Computed values

compound & symmetry & system & observed & functional & remark & formation energy [eV per atom] \\
\hline
Bi$_{2}$Cd$_{3}$Pd$_{3}$ & Pm & - & - & PET-OMAD-S (machine-learned potential) & - & -0.22 \\
InLaLi$_{2}$ & Fm$\bar{3}$m & - & - & r²SCAN & - & -0.42 \\
AlInSb$_{2}$ & P3m1 & - & - & MS2 & doubtful: it includes the strain energy of another functional's geometry & -0.13 \\
Cl$_{3}$Cr & - & sheet & - & SevenNet-0 (machine-learned potential) & - & -1.25 \\
Ga$_{3}$InSe$_{3}$Te & P3m1 & - & - & MACE-MPA-0+D3(BJ) (machine-learned potential) & - & -0.49 \\
CuDyEuS$_{3}$ & Pnma & - & - & PBE+U & - & -1.94 \\
Co$_{2}$MnO$_{6}$Ti & R3 & - & - & GGA-PBEsol & - & -1.81 \\
O$_{3}$SrTi & P4mm & - & O3SrTi (Pm-3m): formation enthalpy = -1672.4 kJ/mol (298 K) & GGA-PBEsol & - & -3.26 \\
Ga$_{2}$STe & R$\bar{3}$m & - & - & PET-OMat-S (machine-learned potential) & - & -0.23 \\
O$_{4}$TiW & Cmmm & - & - & LDA & doubtful: it includes the strain energy of another functional's geometry & -2.81 \\
Cr$_{3}$N$_{8}$Nb$_{2}$Ti$_{3}$ & Pm & - & - & MACE-MPA-0 (machine-learned potential) & - & -1.05 \\
MoSi$_{6}$VW & Fmm2 & - & - & GGA-PBEsol & - & -0.53 \\